crystal & system & theory & remark & result \\
\hline
a-SiO₂ (4.1 OH/nm²) & reaction O-H* + Mo(MeCp)(CO)2(NO) → O-Mo(CO)2(NO)* + MeCpH (Mo(MeCp)(CO)2(NO) = dicarbonyl(methylcyclopentadienyl)(nitrosyl)molybdenum), surface cell area 1.45 nm², p = 10 Pa & transition-state theory on optB88-vdW//r²SCAN+rVV10 & r2SCAN+rVV10 missed its lab check on sticking probabilities; one patch of a glass that a learned potential made; the slab has a lower form & log10 of the net rate per site in s⁻¹ at 150 °C, for this reaction in the absence of competing ones -7.5; log10 of the net rate per site in s⁻¹ at 250 °C, for this reaction in the absence of competing ones -5.8; log10 of the net rate per site in s⁻¹ at 350 °C, for this reaction in the absence of competing ones -5.0; log10 of the net rate per site in s⁻¹ at 450 °C, for this reaction in the absence of competing ones -4.5 \\
amorphous HfO2 with 6.7 OH per nm² & reaction O-H* + HfCp2Me2 → O-Hf(C5H5)2Me* + CH4 (HfCp2Me2 = bis(cyclopentadienyl)dimethylhafnium) at a full inhibitor layer of acetylacetone (enol) (bound by Hacac + OH* → C5H7O2* + H2O; 3.3 per nm²), 1.19 nm² cell, gas at 10 Pa & transition-state theory on r²SCAN+rVV10 & not checked against measurements; a spectator ligand has slipped on or left its metal; a surface atom is drawn up, over an unknown barrier; an unconfirmed saddle; one patch of a glass that a learned potential made; with estimated vibrations & log10 of the net rate per site in s⁻¹ at 150 °C, for this reaction in the absence of competing ones -24.1; log10 of the net rate per site in s⁻¹ at 250 °C, for this reaction in the absence of competing ones -20.0; log10 of the net rate per site in s⁻¹ at 350 °C, for this reaction in the absence of competing ones -17.2 \\
a-Al₂O₃ (7.2 OH/nm²) & reaction O-H* + MoOCl4 → O-MoOCl3* + HCl at a full inhibitor layer of ethanol (bound by EtOH + OH* → C2H5O* + H2O; 5.4 per nm²), surface cell area 1.11 nm², p = 10 Pa & transition-state theory on r²SCAN+rVV10 & not checked against measurements; an unconfirmed saddle; one patch of a glass that a learned potential made; the separated products may be too high; the slab has a lower form; with estimated vibrations & log10 of the net rate per site in s⁻¹ at 250 °C, for this reaction in the absence of competing ones 0.8; log10 of the net rate per site in s⁻¹ at 400 °C, for this reaction in the absence of competing ones 0.7; log10 of the net rate per site in s⁻¹ at 550 °C, for this reaction in the absence of competing ones 0.6 \\
amorphous Si3N4 with 4.3 NH2 and 4.3 NH per nm² & reaction N-H* + Hf(NMe2)4 → N-Hf(NMe2)3* + HNMe2 (Hf(NMe2)4 = tetrakis(dimethylamido)hafnium) at a full inhibitor layer of CF3COOH (bound by CF3COOH + NH2* → C2O2F3* + NH3; 3.4 per nm²), less one molecule per cell,, 1.16 nm² cell, gas at 10 Pa & transition-state theory on ωB97M-V//r²SCAN+rVV10 & not checked against measurements; its edge-sharing tetrahedra may be unusually reactive; one patch of a glass that a learned potential made; the slab has a lower form; with estimated vibrations & log10 of the net rate per site in s⁻¹ at 150 °C, for this reaction in the absence of competing ones -4.5; log10 of the net rate per site in s⁻¹ at 250 °C, for this reaction in the absence of competing ones -4.8; log10 of the net rate per site in s⁻¹ at 350 °C, for this reaction in the absence of competing ones -4.9 \\
clean (0001) facet of Ru & reaction Hf(NMe2)4 → Hf(NMe2)3* + NMe2* (Hf(NMe2)4 = tetrakis(dimethylamido)hafnium) at a full inhibitor layer of 3-hexyne (bound by hexyne → C6H9* + ½ H2; 3.2 per nm²), less one molecule per cell,, surface cell area 1.57 nm², p = 10 Pa & transition-state theory on optB88-vdW//r²SCAN+rVV10 & not checked against measurements; from a constrained structure, not a true saddle; the final products' energy is unknown; with estimated vibrations & log10 of the net rate per site in s⁻¹ at 150 °C, for this reaction in the absence of competing ones -22.8; log10 of the net rate per site in s⁻¹ at 250 °C, for this reaction in the absence of competing ones -19.7; log10 of the net rate per site in s⁻¹ at 350 °C, for this reaction in the absence of competing ones -17.6 \\
clean (110) facet of W & reaction Hf(NMe2)4 → C8H23HfN4* + H* (by C-H scission; Hf(NMe2)4 = tetrakis(dimethylamido)hafnium) at a full inhibitor layer of 1,2,4-triazole (bound by triazole → C2H3N3*; 2.7 per nm²), less one molecule per cell,, surface cell area 1.48 nm², p = 10 Pa & transition-state theory on optB88-vdW//r²SCAN+rVV10 & not checked against measurements; with estimated vibrations & log10 of the net rate per site in s⁻¹ at 150 °C, for this reaction in the absence of competing ones 2.0; log10 of the net rate per site in s⁻¹ at 250 °C, for this reaction in the absence of competing ones 2.7; log10 of the net rate per site in s⁻¹ at 350 °C, for this reaction in the absence of competing ones 1.2 \\